First-principles data

- decomposition of surface-bound MoOCl4 to surface-bound MoOCl3 and Cl on Mo(321) with 7.2 coadsorbed CH3 per nm², supercell area of 1.11 nm²: rev-vdW-DF2 (remark: this method missed its lab check on clean surfaces' barriers; the saddle has no imaginary mode on a rigid slab; the layer rearranges into a higher form than its reference, and a lower one may exist; the search may have missed a lower arrangement of the layer; any barrier to entering the layer is left out) transition-state energy relative to the gas-phase reactant -3.00 eV
- reaction Ru(C6H6)(chd)* → Ru(C6H6)* + chd* on Ru(0001) precovered with 7.5 CO per nm², 1.59 nm² cell, chd: 1,3-cyclohexadiene: RPBE//rev-vdW-DF2 (remark: the barrier may be too high, as the path starts above the reactants' lowest state; the path may rise further; any barrier to entering the layer is left out; only an estimate, as no saddle converged) transition-state energy relative to the gas-phase reactant 4.13 eV